First-principles data

tetragonal diplatinum silicide(100), 7.9 Å slab by WC -> WF 5.22 eV [experiment: Pt2Si (I4/mmm): work function 5.6 eV (approximate mid-value of reported values)]
SnSeTe(11-20) (P3m1, no. 156), 8.3 Å slab by PBE -> WF 4.58 eV